First-principles data

Compound & Space group & Theory & Electron band mass [m_0] \\
\hline
Sn$_2$ZnO$_3$ & No. 59 & HISS & 0.40 \\
CsHg$_2$TlSe$_4$ & No. 23 & mTASK & 0.55 \\